[rev-vdW-DF2] (101)-oriented alpha-cristobalite SiO2 with 4.9 Q3 Si-OH surface sites per nm², band of the torsion of OH bonded to Si (the lower in wavenumber of 2 such; one mode per cell) at the reacting site after the step O-H* + SiPh(OMe)3 → O-SiPh(OMe)2* + MeOH, 1.6 nm² cell (remark: not checked against measurements; the product may have lower forms; less sure, as it couples to atoms that were held): surface-normal component of the infrared intensity per cell = 34 km/mol
[PBEsol] clean Si(001)-2×1, band of the Si-H stretch of SiH bonded to three Si (one mode per cell) at the reacting site after the step AsH3(g) → AsH2* + H* (at the two atoms of one dimer (bare Si and bare Si)), 2.4 nm² cell (remark: not checked against measurements; the product may have lower forms; rough, from few k-points): IR intensity per cell summed over both in-plane directions = 17 km/mol